Task: estimate the harmonic transition-state theory on r²SCAN+rVV10//rev-vdW-DF2 result for O2* → 2 O* on the Si-terminated (110) surface of Mo3Si (remark: the same calculation in rev-vdW-DF2 missed its lab check on barriers; it probably has a faster way to split).
Answer: log10 k_fwd (s⁻¹) at 200 °C 12.6, log10 k_fwd (s⁻¹) at 300 °C 12.8, log10 k_fwd (s⁻¹) at 400 °C 12.8 and base-10 logarithm of the reactive sticking coefficient at 300 °C 0.0

Task: estimate the harmonic transition-state theory on RPBE//rev-vdW-DF2 result for CH3CH2CH2C* → CH3CH2CHC* + H* on Ru/Si-terminated RuSi(110) with the CsCl structure.
Answer: log10 k_fwd (s⁻¹) at 200 °C 8.2, log10 k_fwd (s⁻¹) at 300 °C 9.0, log10 k_fwd (s⁻¹) at 400 °C 9.5 and log10 kb (s⁻¹ per site, unit coverages) at 300 °C 9.6

Task: estimate the harmonic transition-state theory on r²SCAN+rVV10//rev-vdW-DF2 result for the reaction Al(N(CH3)2)Cl* → Al(N(CH3)2)* + Cl* on Al/Rh-terminated RhAl(110) (remark: the same calculation in rev-vdW-DF2 missed its lab check on barriers).
Answer: log10 k_fwd (s⁻¹) at 200 °C 7.1, log10 k_fwd (s⁻¹) at 300 °C 8.3, log10 k_fwd (s⁻¹) at 400 °C 9.1 and log10 kb (s⁻¹ per site, unit coverages) at 300 °C 10.4

Task: estimate the harmonic transition-state theory on r²SCAN+rVV10//rev-vdW-DF2 result for the reaction TiNCl2* → TiNCl* + Cl* on N/Ti-terminated TiN(100) (remark: the same calculation in rev-vdW-DF2 missed its lab check on barriers).
Answer: log10 k_fwd (s⁻¹) at 200 °C -3.8, log10 k_fwd (s⁻¹) at 300 °C -0.9, log10 k_fwd (s⁻¹) at 400 °C 1.1 and log10 kb (s⁻¹ per site, unit coverages) at 300 °C 7.7

Q: What does harmonic transition-state theory on rev-vdW-DF2 give for the reaction HCl* → Cl* + H* on Mo(110) precovered with 8.0 N per nm² (1.12 nm² cell) (remark: this method missed its lab check on clean surfaces' barriers; an adsorbed state may be short-lived)?
A: The log10 k_fwd (s⁻¹) at 200 °C is 6.7, the log10 k_fwd (s⁻¹) at 300 °C is 7.7 and the log10 k_fwd (s⁻¹) at 400 °C is 8.3.

Q: What does harmonic transition-state theory on optB88-vdW//rev-vdW-DF2 give for CNH* dissociation into NH* and C* on the Al/Ni-terminated NiAl(110) surface (remark: the same calculation in rev-vdW-DF2 missed its lab check on barriers)?
A: The log10 k_fwd (s⁻¹) at 200 °C is 2.7, the log10 k_fwd (s⁻¹) at 300 °C is 4.5, the log10 k_fwd (s⁻¹) at 400 °C is 5.8 and the log10 kb (s⁻¹ per site, unit coverages) at 300 °C is 0.8.

Q: What does harmonic transition-state theory on optB88-vdW//rev-vdW-DF2 give for the reaction C2H5* → CH3* + CH2* on Hf/N-terminated HfN(100) (remark: the same calculation in rev-vdW-DF2 missed its lab check on barriers; the program warned about an electronic state)?
A: The log10 k_fwd (s⁻¹) at 200 °C is -5.4, the log10 k_fwd (s⁻¹) at 300 °C is -2.1, the log10 k_fwd (s⁻¹) at 400 °C is 0.1 and the log10 kb (s⁻¹ per site, unit coverages) at 300 °C is -1.3.

Task: estimate the harmonic transition-state theory on rev-vdW-DF2 result for IrH(PF3)2(ads) → IrH(PF3)(ads) + PF3(ads) on Ir(111) (remark: this method missed its lab check on barriers; the saddle has no imaginary mode on a rigid slab).
Answer: log10 k_fwd (s⁻¹) at 200 °C 8.1, log10 k_fwd (s⁻¹) at 300 °C 8.8, log10 k_fwd (s⁻¹) at 400 °C 9.3 and log10 kb (s⁻¹ per site, unit coverages) at 300 °C 8.2

Task: estimate the harmonic transition-state theory on r²SCAN+rVV10//rev-vdW-DF2 result for the reaction Al(N(CH3)2)Cl2* → AlCl2* + N(CH3)2* on Al-terminated γ-TiAl(110) (remark: the same calculation in rev-vdW-DF2 missed its lab check on barriers; the slab's lower magnetic state isn't used).
Answer: log10 k_fwd (s⁻¹) at 200 °C 2.7, log10 k_fwd (s⁻¹) at 300 °C 4.6, log10 k_fwd (s⁻¹) at 400 °C 6.0, log10 kb (s⁻¹ per site, unit coverages) at 300 °C 7.9 and base-10 logarithm of the reactive sticking coefficient at 300 °C 0.0

Task: estimate the harmonic transition-state theory on RPBE//rev-vdW-DF2 result for the conversion of adsorbed Al(CH3)2ClF and adsorbed TaF4 into adsorbed Ta(CH3)F4 and adsorbed Al(CH3)ClF on Al-terminated Al3Ta(110) (remark: the saddle is only one stage's, and another may be higher; the barrier may be too low, as DFT didn't follow the whole path; DFT didn't follow the whole path).
Answer: log10 of the forward rate constant in site⁻¹ s⁻¹ at 200 °C and unit coverages -4.8, log10 of the forward rate constant in site⁻¹ s⁻¹ at 300 °C and unit coverages -2.0, log10 of the forward rate constant in site⁻¹ s⁻¹ at 400 °C and unit coverages -0.1 and log10 kb (s⁻¹ per site, unit coverages) at 300 °C 1.6

Q: What does harmonic transition-state theory on r²SCAN+rVV10//rev-vdW-DF2 give for CH3N(CH2)CH2CH2N(CH3)CH3* → CH3N(CH2)CH2CHN(CH3)CH3* + H* on Co/Si-terminated CoSi(100) (remark: the same calculation in rev-vdW-DF2 missed its lab check on barriers; the slab's lower magnetic state isn't used)?
A: The log10 k_fwd (s⁻¹) at 200 °C is 3.9, the log10 k_fwd (s⁻¹) at 300 °C is 5.8, the log10 k_fwd (s⁻¹) at 400 °C is 7.2 and the log10 kb (s⁻¹ per site, unit coverages) at 300 °C is 5.6.

Q: What does harmonic transition-state theory on RPBE//rev-vdW-DF2 give for the reaction Al(CH3CH(CH2)CH3)2Cl* → Al(CH3CH(CH2)CH3)2* + Cl* on Al-terminated θ-CuAl2(001)?
A: The log10 k_fwd (s⁻¹) at 200 °C is 10.1, the log10 k_fwd (s⁻¹) at 300 °C is 10.6, the log10 k_fwd (s⁻¹) at 400 °C is 10.9, the log10 kb (s⁻¹ per site, unit coverages) at 300 °C is 10.6 and the base-10 logarithm of the reactive sticking coefficient at 300 °C is -5.7.

Task: estimate the harmonic transition-state theory on optB88-vdW//rev-vdW-DF2 result for the reaction AlI3* + ScI3* → AlI4* + ScI2* on Al/Sc-terminated Al3Sc(111) (remark: the same calculation in rev-vdW-DF2 missed its lab check on barriers; the barrier may be too low, as DFT didn't follow the whole path; only an estimate, as no saddle converged).
Answer: log10 of the forward rate constant in site⁻¹ s⁻¹ at 200 °C and unit coverages -4.8, log10 of the forward rate constant in site⁻¹ s⁻¹ at 300 °C and unit coverages -1.7 and log10 of the forward rate constant in site⁻¹ s⁻¹ at 400 °C and unit coverages 0.5

Q: What does harmonic transition-state theory on rev-vdW-DF2 give for the reaction Ru(Me-amd)(CO)* → Ru(Me-amd)* + CO* on Al-terminated RuAl(100) (Me-amd: N,N'-dimethylacetamidinate) (remark: this method missed its lab check on barriers)?
A: The log10 k_fwd (s⁻¹) at 200 °C is -9.9, the log10 k_fwd (s⁻¹) at 300 °C is -5.6, the log10 k_fwd (s⁻¹) at 400 °C is -2.6 and the log10 kb (s⁻¹ per site, unit coverages) at 300 °C is 12.4.

Task: estimate the harmonic transition-state theory on optB88-vdW//rev-vdW-DF2 result for the reaction between the adsorbates Ti(N(CH3)2)2Cl2 and Al(CH3)2 that leaves Ti(N(CH3)2)2Cl and Al(CH3)2Cl bound to the aluminum-terminated (110) face of Al3Ti (remark: the same calculation in rev-vdW-DF2 missed its lab check on barriers; further bonds break past the saddle).
Answer: log10 of the forward rate constant in site⁻¹ s⁻¹ at 200 °C and unit coverages 5.8, log10 of the forward rate constant in site⁻¹ s⁻¹ at 300 °C and unit coverages 6.9 and log10 of the forward rate constant in site⁻¹ s⁻¹ at 400 °C and unit coverages 7.7

Q: What does harmonic transition-state theory on rev-vdW-DF2 give for CH2C(CH)N(ads) → CH2CN(ads) + CH(ads) on TaSi2(10-12) with Si termination (remark: this method missed its lab check on barriers)?
A: The log10 k_fwd (s⁻¹) at 200 °C is 5.9, the log10 k_fwd (s⁻¹) at 300 °C is 7.2, the log10 k_fwd (s⁻¹) at 400 °C is 8.1 and the log10 kb (s⁻¹ per site, unit coverages) at 300 °C is 8.5.

Q: What does harmonic transition-state theory on r²SCAN+rVV10//rev-vdW-DF2 give for H atom transfer from adsorbed Si2H6 to the Si-terminated (112) surface of tetragonal WSi2, leaving SiH3SiH2* (remark: the same calculation in rev-vdW-DF2 missed its lab check on barriers)?
A: The log10 k_fwd (s⁻¹) at 200 °C is 9.5, the log10 k_fwd (s⁻¹) at 300 °C is 9.9, the log10 k_fwd (s⁻¹) at 400 °C is 10.2, the log10 kb (s⁻¹ per site, unit coverages) at 300 °C is -1.9 and the base-10 logarithm of the reactive sticking coefficient at 300 °C is -2.2.

Task: estimate the harmonic transition-state theory on r²SCAN+rVV10//rev-vdW-DF2 result for the reaction Ti(CH3NCH2)* → Ti* + CH3NCH2* on Si-terminated C49-TiSi2(021) (axes a < c < b) (remark: the same calculation in rev-vdW-DF2 missed its lab check on barriers; the surface itself rearranges).
Answer: log10 k_fwd (s⁻¹) at 200 °C -1.2, log10 k_fwd (s⁻¹) at 300 °C 1.1, log10 k_fwd (s⁻¹) at 400 °C 2.7 and log10 kb (s⁻¹ per site, unit coverages) at 300 °C 5.4

Q: What does harmonic transition-state theory on r²SCAN+rVV10//rev-vdW-DF2 give for the CH2CH* → CH2C* + H* step on the Si-terminated RhSi(011) slab (MnP prototype, axes b < a < c) (remark: the same calculation in rev-vdW-DF2 missed its lab check on barriers)?
A: The log10 k_fwd (s⁻¹) at 200 °C is -0.3, the log10 k_fwd (s⁻¹) at 300 °C is 1.9, the log10 k_fwd (s⁻¹) at 400 °C is 3.5 and the log10 kb (s⁻¹ per site, unit coverages) at 300 °C is 6.5.

Task: estimate the harmonic transition-state theory on RPBE//rev-vdW-DF2 result for the decomposition of *CHC to *CH and *C on I-modified Ru(0001) (I adatom coverage 5.9 nm⁻²) (A = 1.02 nm²).
Answer: log10 k_fwd (s⁻¹) at 200 °C 0.9, log10 k_fwd (s⁻¹) at 300 °C 3.0, log10 k_fwd (s⁻¹) at 400 °C 4.4 and log10 kb (s⁻¹ per site, unit coverages) at 300 °C 1.0

Q: What does harmonic transition-state theory on rev-vdW-DF2 give for the reaction SiBrI3* → SiBrI2* + I* on Si-terminated NbSi2(10-12) (remark: this method missed its lab check on barriers; it probably has a faster way to split)?
A: The log10 k_fwd (s⁻¹) at 200 °C is 12.3, the log10 k_fwd (s⁻¹) at 300 °C is 12.3, the log10 k_fwd (s⁻¹) at 400 °C is 12.4, the log10 kb (s⁻¹ per site, unit coverages) at 300 °C is -2.0 and the base-10 logarithm of the reactive sticking coefficient at 300 °C is 0.0.

Task: estimate the harmonic transition-state theory on optB88-vdW//rev-vdW-DF2 result for the reaction NiCp2* → Ni(Cp)* + (Cp)* on Ni-terminated δ-Ni2Si(100) (axes b < a < c) precovered with 6.4 CH3 per nm² (1.57 nm² cell) (remark: the same calculation in rev-vdW-DF2 missed its lab check on clean surfaces' barriers; a lower path may have been missed; DFT didn't follow the whole path; may be too fast, as any rise to the separated fragments isn't counted).
Answer: log10 k_fwd (s⁻¹) at 200 °C -3.2, log10 k_fwd (s⁻¹) at 300 °C -0.4, log10 k_fwd (s⁻¹) at 400 °C 1.6 and base-10 logarithm of the reaction probability per incident gas molecule at 300 °C, if not blocked by the layer -10.0

Q: What does harmonic transition-state theory on r²SCAN+rVV10//rev-vdW-DF2 give for the dissociation of Co(cyclo[C(CHCH3)CHCHCHCH])* into Co* and cyclo[C(CHCH3)CHCHCHCH]* on the Al/Co-terminated CoAl(110) surface (remark: the same calculation in rev-vdW-DF2 missed its lab check on barriers; the energy of spin polarization is rev-vdW-DF2's; the program warned about an electronic state; may be too high, as its change with spin is borrowed; the barrier may be far too high, as the path may not begin at the reactant's lowest pose; the slab's lower magnetic state isn't used)?
A: The log10 k_fwd (s⁻¹) at 200 °C is -0.1, the log10 k_fwd (s⁻¹) at 300 °C is 2.2, the log10 k_fwd (s⁻¹) at 400 °C is 3.8 and the log10 kb (s⁻¹ per site, unit coverages) at 300 °C is 8.0.

Q: What does harmonic transition-state theory on r²SCAN+rVV10//rev-vdW-DF2 give for Ta(CH3)3Cl2* → Ta(CH3)3Cl* + Cl* on the N-terminated ε-TaN(10-11) surface (remark: the same calculation in rev-vdW-DF2 missed its lab check on barriers; it probably has a faster way to split)?
A: The log10 k_fwd (s⁻¹) at 200 °C is 10.5, the log10 k_fwd (s⁻¹) at 300 °C is 10.9, the log10 k_fwd (s⁻¹) at 400 °C is 11.2, the log10 kb (s⁻¹ per site, unit coverages) at 300 °C is -2.7 and the base-10 logarithm of the reactive sticking coefficient at 300 °C is 0.0.